Computed values

Task: estimate the rev-vdW-DF2//r2SCAN+rVV10 result for the reaction Ru(tmm)(CO)3 → Ru(tmm)(CO)2* + CO (Ru(tmm)(CO)3 = tricarbonyl(trimethylenemethane)ruthenium) at a full inhibitor layer of butanoic acid (bound by nPrCOOH + OH* → C4H7O2* + H2O; 3.4 per nm²) on amorphous SiO2 with 4.1 OH per nm² (1.45 nm² cell) (remark: not checked against measurements; one patch of a glass that a learned potential made; the separated products may be too high; the slab has a lower form).
Answer: reaction energy from the separated reactants to the separated products 1.65 eV